gaseous Si2H6S (SMILES [SiH3]S[SiH3]), from the crystal with space group Pbcn, 8 formula units per primitive cell by rev-vdW-DF2 → dipole moment μ 0.82 D, lowest ω_harm 27 1/cm, mean Si-S bond length 2.148 Å
gaseous PCl2(NH2) by PBE0-D3(BJ) → electric dipole moment 2.64 D, E(HOMO) -7.81 eV, theoretical energy difference between the LUMO and the HOMO 6.81 eV, zero-point vibrational energy (ZPVE) 78.7 kJ mol⁻¹, S°_298 326 J/(mol K), harmonic wavenumber of the most intense infrared absorption 522 1/cm
gaseous ZnMe2 by PBE0-D3(BJ) → electric dipole moment 0.00 D, E(HOMO) -7.19 eV, theoretical energy difference between the LUMO and the HOMO 6.86 eV, zero-point vibrational energy (ZPVE) 184.7 kJ mol⁻¹, S°_298 304 J/(mol K), harmonic wavenumber of the most intense infrared absorption 718 1/cm
isolated neutral Sc–Hf atom pair, lowest-energy state found, μ > 0 for Hf(δ+) polarity by scalar-relativistic r²SCAN → μ at 0.3 Å separation 1.13 D, μ at 0.35 Å separation -0.82 D, μ at 0.4 Å separation 0.11 D, μ at 0.45 Å separation -0.11 D, μ at 0.5 Å separation -0.32 D, μ at 0.6 Å separation -0.31 D
gaseous Mo(NtBu)2Cl2 by PBE0-D3(BJ) → electric dipole moment 4.66 D, E(HOMO) -7.25 eV, theoretical energy difference between the LUMO and the HOMO 5.03 eV, zero-point vibrational energy (ZPVE) 673.1 kJ mol⁻¹, S°_298 565 J/(mol K), harmonic wavenumber of the most intense infrared absorption 1268 1/cm
isolated neutral He–Hf atom pair, lowest-energy state found, μ > 0 for Hf(δ+) polarity by scalar-relativistic r²SCAN → μ at 1.4 Å separation -0.35 D, μ at 1.5 Å separation -0.62 D, μ at 1.6 Å separation -0.84 D, μ at 1.8 Å separation -1.08 D, μ at 2 Å separation -1.11 D, μ at 2.2 Å separation -1.00 D
gaseous SiCl3(NC4H8), NC4H8: pyrrolidino by PBE0-D3(BJ) → electric dipole moment 2.94 D, E(HOMO) -7.17 eV, theoretical energy difference between the LUMO and the HOMO 6.79 eV, zero-point vibrational energy (ZPVE) 330.8 kJ mol⁻¹, S°_298 440 J/(mol K), harmonic wavenumber of the most intense infrared absorption 1134 1/cm
gaseous AsH2(iPr) by PBE0-D3(BJ) → electric dipole moment 1.12 D, E(HOMO) -7.09 eV, theoretical energy difference between the LUMO and the HOMO 6.79 eV, zero-point vibrational energy (ZPVE) 287.0 kJ mol⁻¹, S°_298 337 J/(mol K), harmonic wavenumber of the most intense infrared absorption 2184 1/cm
gaseous IrCp(CO)(PMe3), name: carbonyl(cyclopentadienyl)(trimethylphosphine)iridium by ωB97M-V without VV10//ωB97X-D3(BJ) → μ 3.84 D
gaseous [In(nPr)3]2 by PBE0-D3(BJ) → electric dipole moment 0.01 D, E(HOMO) -6.41 eV, theoretical energy difference between the LUMO and the HOMO 5.71 eV, zero-point vibrational energy (ZPVE) 1468.0 kJ mol⁻¹, S°_298 853 J/(mol K), harmonic wavenumber of the most intense infrared absorption 3116 1/cm
gaseous [ZnCl(NMe2)]2 by PBE0-D3(BJ) → electric dipole moment 0.16 D, E(HOMO) -7.13 eV, theoretical energy difference between the LUMO and the HOMO 6.13 eV, zero-point vibrational energy (ZPVE) 440.7 kJ mol⁻¹, S°_298 520 J/(mol K), harmonic wavenumber of the most intense infrared absorption 2999 1/cm
gaseous ZnH(OtBu) by PBE0-D3(BJ) → electric dipole moment 0.95 D, E(HOMO) -7.31 eV, theoretical energy difference between the LUMO and the HOMO 6.85 eV, zero-point vibrational energy (ZPVE) 345.8 kJ mol⁻¹, S°_298 374 J/(mol K), harmonic wavenumber of the most intense infrared absorption 1230 1/cm
an isolated pair of neutral Cu and Ru atoms, lowest electronic state found, positive if the Ru end is positive by scalar-relativistic r²SCAN → μ at 1.3 Å separation 2.68 D, μ at 1.4 Å separation 2.27 D, μ at 1.5 Å separation 1.82 D, μ at 1.6 Å separation 1.32 D, μ at 1.8 Å separation 1.01 D, μ at 2 Å separation 0.82 D
gaseous V(NtBu)(NEt2)3 by PBE0-D3(BJ) → electric dipole moment 0.41 D, E(HOMO) -5.66 eV, theoretical energy difference between the LUMO and the HOMO 4.79 eV, zero-point vibrational energy (ZPVE) 1429.5 kJ mol⁻¹, S°_298 772 J/(mol K), harmonic wavenumber of the most intense infrared absorption 1312 1/cm
gaseous CoH(CH3)(CO)2(NO) by ωB97X-D3(BJ) (remark: spin-contaminated; a species has a lower, rearranged form) → dipole moment μ 0.18 D
gaseous Ta(allyl)Cl4 by PBE0-D3(BJ) → electric dipole moment 2.84 D, E(HOMO) -7.56 eV, theoretical energy difference between the LUMO and the HOMO 4.16 eV, zero-point vibrational energy (ZPVE) 199.8 kJ mol⁻¹, S°_298 458 J/(mol K), harmonic wavenumber of the most intense infrared absorption 372 1/cm
gaseous W(O)Me4 by PBE0-D3(BJ) → electric dipole moment 2.25 D, E(HOMO) -7.55 eV, theoretical energy difference between the LUMO and the HOMO 4.54 eV, zero-point vibrational energy (ZPVE) 382.2 kJ mol⁻¹, S°_298 420 J/(mol K), harmonic wavenumber of the most intense infrared absorption 1056 1/cm
isolated neutral S–Mn atom pair, lowest-energy state found, μ > 0 for Mn(δ+) polarity by scalar-relativistic r²SCAN → μ at 1.8 Å separation 4.20 D
gaseous [AlH2(OtBu)]2 by PBE0-D3(BJ) → electric dipole moment 0.00 D, E(HOMO) -7.30 eV, theoretical energy difference between the LUMO and the HOMO 7.00 eV, zero-point vibrational energy (ZPVE) 742.8 kJ mol⁻¹, S°_298 528 J/(mol K), harmonic wavenumber of the most intense infrared absorption 724 1/cm
gaseous cyclo[CH2CH2CH2CH2CH2CH2CH2CH2] by PBE0-D3(BJ) → dipole moment μ 0.04 D, HOMO energy (E_HOMO) -8.03 eV, theoretical ε_LUMO − ε_HOMO 7.88 eV, zero-point vibrational energy (ZPVE) 599.9 kJ mol⁻¹, absolute entropy at 298 K and standard pressure 359 J/(mol K)
gaseous TaMe2 by PBE0-D3(BJ) (remark: a ground state's spin is unsure) → electric dipole moment 0.17 D, E(HOMO) -4.99 eV, theoretical energy difference between the LUMO and the HOMO 3.31 eV, zero-point vibrational energy (ZPVE) 173.5 kJ mol⁻¹, S°_298 336 J/(mol K), harmonic wavenumber of the most intense infrared absorption 1148 1/cm
gaseous Hf(SiH3)4, name: tetrakis(silyl)hafnium by ωB97M-V without VV10//ωB97X-D3(BJ) → μ 0.00 D
isolated neutral Ca–Sr atom pair, lowest-energy state found, μ > 0 for Sr(δ+) polarity by scalar-relativistic r²SCAN → μ at 1.2 Å separation -0.11 D, μ at 1.3 Å separation 0.14 D, μ at 1.4 Å separation 0.20 D, μ at 1.5 Å separation -0.15 D, μ at 1.6 Å separation -0.31 D, μ at 1.8 Å separation -0.25 D
gaseous Ti(cyclo[NSiH2NHSiH2])(N(CH3)2)3 by ωB97X-D3(BJ) → dipole moment μ 1.00 D